Simulation summary

Sc₃Ru₄Sn [R3, #146] | DFT (r2SCAN) | atomic volume 16.8 Å^3/atom
ScSbTe₃ [Fddd, #70], temperature: 600, bands: hse06, carriers: holes, doping: 19 | AMSET without the carriers' screening of phonons (r2SCAN's bands fitted to HSE06's, with spin-orbit coupling) | AMSET thermopower at 600 K for 10¹⁹ cm⁻³ hole doping 217 μV/K | AMSET-calculated p-type power factor maximized over carrier concentration at 600 K 6.6 μW/(cm K²) | maximum p-type power factor along the best axis at 600 K from AMSET 11.6 μW/(cm K²) | ratio of the maximum p-type power factor along the best axis to the worst-axis power factor at the same carrier concentration (AMSET, 600 K) 4.8 | p-type zT_max at 600 K for an assumed κ_lat 0.30
Zr2Ni2InBi [I-42d], temperature: 900, bands: hse06, carriers: electrons, doping: 19 | strained cells' levels (r2SCAN, without spin-orbit coupling) | deformation potential Ξ of the conduction band 0.6 eV
Ta2ZnAl5 [P4/mmm], (100) surface | DFT (r2SCAN) | specific surface energy 2.18 J m-2
Nb₂MnCo₂NiSb₃ [Imm2, #44] | DFT (r2SCAN) | calculated band gap 0.00 eV
Na6Tl(N3)7 [R-3], gap: G0W0 | the Bethe-Salpeter equation (on r2SCAN's bands) | S1 exciton binding energy (BSE) 2.881 eV | singlet–triplet exchange splitting of the lowest exciton 1075.0 meV
Sc₆C₂O₂N [C2/m, #12] | DFT (r2SCAN) | atomic volume 13.0 Å^3/atom
LaNb₃O₆ [P6₃22, #182] | hybrid DFT (HSE06) | electronic part of the relative permittivity (εel) 7.90 | lowest zone-centre optical mode frequency 65 cm-1 | highest optical phonon frequency for q → 0 including the nonanalytic term 723 cm-1
BiNb₃S₆ [P6₃22, #182], temperature: 300 | Boltzmann equation in r2SCAN | mean fractional phonon linewidth ⟨Γ/ω⟩ at T = 300 K from r²SCAN 0.7 % | fractional contribution of intermode tunnelling to κph at T = 300 K from the phonon Boltzmann equation in r2SCAN 2.60 %
Os₂Ir₃ [R3̄m, #166] | revTPSS | total magnetic moment per atom 0.00 μB/atom
chromium(II) fluoride (CrF₂) [P2₁/c, #14] | hybrid DFT (HSE06) | MFP below which phonons contribute 50% of κ_lat at 300 K (HSE06, BTE) 9.1 nm | HSE06-BTE ratio of four-phonon to total scattering for heat-conducting modes at T = 300 K 15.6 %
TlYTe₂ [R3̄m, #166], temperature: 600, bands: hse06, carriers: holes, doping: 19 | strained cells' levels (r2SCAN, without spin-orbit coupling) | hole deformation potential 3.4 eV